Computed values

Q: What does ωB97M-V/SMD//B3LYP-D4 give for Si(OH)3–SbH2 in an aqueous environment (reactant, before attack at the bond written as a dash)?
A: The bond order (Wiberg) of the Si–Sb linkage to the departing fragment is 0.91, the IAO-derived charge of the silicon center is 1.55 e, the IAO partial charge of the leaving antimony atom is 0.13 e, the E_HOMO is -8.813 eV and the LUMO eigenvalue (state may have diffuse character) is 0.687 eV.